Formula; Space group; System; Method; Remark; Conduction-band effective mass [m_e]
rock-salt CaS; Fm-3m; +2% uniaxial strain along [001]; WC; doubtful; 0.41